Calculated properties

LaPd₄Sn₂ in P4₂/mnm, (001) surface plane, 6.3 Å thick layer; rev-vdW-DF2 (remark: doubtful: it includes the strain energy of another functional's geometry); E_surf: 1.32 J/m²
super-Cmcm InSb, (110) surface plane, 13.0 Å thick layer; PBEsol; E_surf: 0.64 J/m²
VPd in Pnma, (110) surface plane, 9.8 Å thick layer; r2SCAN (remark: doubtful: the cells may be in different spin or electronic states, so their differences needn't come from the stated change); E_surf: 1.61 J/m²
Sr₂ScBiO₆ in R-3, (11-20) surface plane, 11.6 Å thick layer; SCAN+rVV10 (remark: doubtful: it includes the strain energy of another functional's geometry); E_surf: 1.38 J/m²
KSrSb in P6₃/mmc, (10-10) surface plane, 5.0 Å thick layer; PBEsol; E_surf: 0.84 J/m²
TiCoSn in Pnma, (010) surface plane, 8.1 Å thick layer; optPBE-vdW (remark: doubtful: it includes the strain energy of another functional's geometry); E_surf: 1.71 J/m²
VRu3 in Pm-3m, (111) surface, 13.0 Å film; rMS-RPBEl (remark: doubtful: it includes the strain energy of another functional's geometry); E_surf: 2.40 J/m²
LaTaN2O in Pmc21, (010) surface, 11.3 Å film; HISS (remark: doubtful: it includes the strain energy of another functional's geometry); E_surf: 1.77 J/m²
Cd₂Zn₃S₄Se in Imm2, (010) surface plane, 7.9 Å thick layer; r2SCAN+SOC (remark: doubtful: it includes the strain energy of another functional's geometry); E_surf: 0.46 J/m²
YbCuSb₂ in P4/nmm, (101) surface plane, 11.7 Å thick layer; HISS (remark: doubtful: it includes the strain energy of another functional's geometry); E_surf: 0.58 J/m²
Ti₂ZrMoC₄ in R3m, (11-20) surface plane, 4.7 Å thick layer; r2SCAN; E_surf: 3.39 J/m²
Zr₆CuTe₂ in P-62m, (10-10) surface plane, 6.6 Å thick layer; HSE06 (remark: doubtful: it includes the strain energy of another functional's geometry); E_surf: 1.42 J/m²
ZrTi₃Nb₃ in P2₁/m, (010) surface plane, 11.8 Å thick layer; MACE-MPA-0 (machine-learned potential); E_surf: 1.71 J/m²
CrSi2-type NbGe₂, (0001) surface plane, 9.0 Å thick layer; PET-MAD-S 1.6 (machine-learned potential); E_surf: 1.79 J/m²
Li2O in Pnma, (001) surface, 8.7 Å film; rigid-ion Morse (force field); E_surf: 0.84 J/m²
wolframite-type MgMoO₄, (010) surface plane, 17.1 Å thick layer; r2SCAN; E_surf: 0.58 J/m²
La₄SbSe₂S in Imma, (110) surface plane, 9.1 Å thick layer; PET-OMat-S (machine-learned potential); E_surf: 0.41 J/m²
CoPtNi3 in I4mm, (110) surface, 5.5 Å film; r2SCAN (remark: doubtful: it includes the strain energy of another functional's geometry); E_surf: 2.23 J/m²
WMo9 in P4/mmm, (101) surface, 9.2 Å film; EAM (force field); E_surf: 2.57 J/m²
Ag₂SnTe₃ in Fdd2, (010) surface plane, 13.5 Å thick layer; r2SCAN (remark: doubtful: it includes the strain energy of another functional's geometry); E_surf: 0.29 J/m²
CoTiRhSe₄ in Cm, (010) surface plane, 8.7 Å thick layer; HSE06 (remark: doubtful: it includes the strain energy of another functional's geometry); E_surf: 0.73 J/m²
Sn2HgBi2 in P4/mbm, (100) surface, 12.9 Å film; r2SCAN; E_surf: 0.24 J/m²
BaSn₃ in P6₃/mmc, (0001) surface plane, 5.4 Å thick layer; PET-OMAD-S (machine-learned potential); E_surf: 0.36 J/m²
Zr₆NbRh₅ in Immm, (001) surface plane, 6.9 Å thick layer; HSE06 (remark: doubtful: it includes the strain energy of another functional's geometry); E_surf: 1.65 J/m²
PrRu₂P₂ in I4/mmm, (100) surface plane, 8.1 Å thick layer; PBEsol; E_surf: 1.91 J/m²
Ti₄InSnC₂ in P-6m2, (11-20) surface plane, 7.8 Å thick layer; SG4 (remark: doubtful: it includes the strain energy of another functional's geometry); E_surf: 2.39 J/m²
CsHg2GaSe4 in I222, (001) surface, 9.1 Å film; HSE06; E_surf: 0.09 J/m²
CsO₄Br in I4₁/amd, (001) surface plane, 14.8 Å thick layer; PBEsol; E_surf: 0.08 J/m²
Fe3As in Pm-3m, (111) surface, 6.2 Å film; HSE06 (remark: doubtful: it includes the strain energy of another functional's geometry); E_surf: 1.27 J/m²
LaNi₄Ge₂ in I4/mcm, (101) surface plane, 13.1 Å thick layer; PBEsol; E_surf: 1.64 J/m²
Y₄AuAl₃ in P4/mmm, (110) surface plane, 12.6 Å thick layer; PBEsol; E_surf: 1.19 J/m²
orthorhombic SrSnO₃ in Pnma, (001) surface plane, 8.6 Å thick layer; HSE12s (remark: doubtful: it includes the strain energy of another functional's geometry); E_surf: 1.36 J/m²